Computed values

At the r²SCAN+D3(BJ) level, PtS2O8 in C2/m, monoclinic (remark: doubtful: it relaxed to a cell whose proportions differ from the given one's by over 8%) shows a hole conductivity effective mass (directional harmonic mean) of 4.680 m_e.
At the r2SCAN level, CaMgTi2O6 in R3 shows an effective mass of electrons of 3.76 m_e.
According to GAM, In4As3Bi in P-43m, cubic (remark: without LO-TO splitting) has a top zone-centre optical mode of 170 cm-1.
According to HSE06, Ni2YMgP2 in P-3m1, trigonal has a volume per atom of 15.4 Å³ per atom.